{"formula": "vacuum-separated Hf₀.₅Zr₀.₅O₂ (001) slab containing 6 cation planes and constructed from the nonpolar orthorhombic structure (space group Pbcn)", "case": "indexed with a = 5.0 Å, b = 5.7 Å, c = 5.2 Å, alternating Hf/Zr layers, coverage of 1 H₂O per 28 Å² surface cell on each side", "xc": "r2SCAN+rVV10", "remark": "not checked against measurements", "in-plane surface stress τ in the direction of the 4.95 Å cell vector (positive in tension) [N/m]": 0.76, "diagonal component of the surface stress tensor perpendicular to the 4.95 Å lattice vector (tension taken as positive) [N/m]": -0.82, "abs. shear surface stress (along the 4.95 Å cell axis) [N/m]": 0.82}